First-principles data

Mg2Pd3Cu3 (Pmmm), Ag at the Cu position (AgCu) (next to 4 Cu, 4 Mg and 4 Pd), 1 in 12 / PBEsol / substitution energy -0.12 eV
Ge2Si5C5 (P3m1), Ga at the Si position (GaSi) (site 3 of 5), 1 in 20 / r2SCAN / substitution energy -0.16 eV
CsZnAs (C2/m), P at the As position (PAs), 1 in 12 / r2SCAN / substitution energy 0.14 eV
CaAl2Se4 (Cccm), Si at the Al position (SiAl), 1 in 12 / r2SCAN+D4 / substitution energy 3.00 eV
MgSnIn4S8 (R3m), Hg at the In position (HgIn) (6-fold site), 1 in 8 / HSE06 (remark: doubtful: it includes the strain energy of another functional's geometry) / substitution energy 1.16 eV
SnGe5 (Pmm2), P at the Ge position (PGe) (site 4 of 7), 1 in 20 / r2SCAN+SOC / substitution energy 0.57 eV
stannite-type copper zinc tin selenide, Ge at the Se position (GeSe), 1 in 16 / SG4 (remark: doubtful: it includes the strain energy of another functional's geometry) / substitution energy 1.87 eV
LiCuIn2Se4 (I-42m), Cd substituting for In, 1 in 8 / HSE06 (remark: doubtful: it includes the strain energy of another functional's geometry) / substitution energy 1.27 eV
tetragonal barium molybdate(VI), Rh at the Mo position (RhMo), 1 in 4 / HSE06 / substitution energy 8.58 eV
Al3B5P5As3 (P3m1), Ti at the Al position (TiAl) (site 2 of 3), 1 in 9 / MACE-MPA-0 (machine-learned potential) / substitution energy -0.20 eV
HfCoSi (P4/nmm), Ni at the Co position (NiCo), 1 in 8 / PET-OMat-S (machine-learned potential) / substitution energy 0.08 eV
AgIn6Au5Sn3 (P1), Bi substituting for In (site 1 of 6), 1 in 12 / HSE06 / substitution energy 0.57 eV
Sr2SnO4 (distrontium stannate) (P4_2/ncm), W at the Sn position (WSn), 1 in 4 / PBEsol / substitution energy 0.36 eV
In3PAs2 (P2_1), Sn at the In position (SnIn) (site 2 of 3), 1 in 12 / HSE06 (remark: doubtful: it includes the strain energy of another functional's geometry) / substitution energy 1.32 eV
SnPtS3Te (Cm), Bi at the Te position (BiTe) (site 1 of 2), 1 in 4 / HSE06+D3(BJ) (remark: doubtful: it includes the strain energy of another functional's geometry) / substitution energy 0.40 eV
α-rhombohedral elemental boron, Cr at a substitutional site (CrB) (7-fold site), 1 in 48 / PET-OMat-S (machine-learned potential) / substitution energy 2.31 eV
In7GaAs8 (P2), Sn substituting for As (site 4 of 4), 1 in 16 / HSE06 (remark: doubtful) / substitution energy 1.84 eV
Ba3SrTa2O9 (P-3m1), H at the O position (HO) (6-fold site), 1 in 27 / SOGGA (remark: doubtful: it includes the strain energy of another functional's geometry) / substitution energy 5.14 eV
CdZn5Se3Te3 (Cm), Li at the Zn position (LiZn) (site 3 of 5), 1 in 15 / PET-MAD-S 1.6 (machine-learned potential) / substitution energy -0.53 eV
Mg6PtGa2 (P31m), In at the Mg position (InMg) (13-fold site), 1 in 36 / optPBE-vdW (remark: doubtful: it includes the strain energy of another functional's geometry) / substitution energy 0.26 eV
ScTe (scandium monotelluride) (P6_3/mmc), Bi at the Sc position (BiSc), 1 in 16 / LDA (remark: doubtful: it includes the strain energy of another functional's geometry) / substitution energy 3.95 eV
TiRh3 (Pm-3m), Re at the Ti position (ReTi), 1 in 8 / optB88-vdW (remark: doubtful: it includes the strain energy of another functional's geometry) / substitution energy 1.69 eV
Ti5Si3 (pentatitanium trisilicide) (P6_3/mcm), Na at the Si position (NaSi), 1 in 12 / PBEsol / substitution energy 5.84 eV
Rb2MgZn2Se4 (C2/m), Ca at the Mg position (CaMg), 1 in 4 / HSE06 / substitution energy -1.58 eV